Calculated properties

We ran DFT (r2SCAN) on LaMgCo4 (F-43m, cubic) and found that its energy of formation is 0.1 eV per atom.
When HoB2C (Pbam) is calculated with DFT (PBE), the energy of formation is -0.5 eV per atom.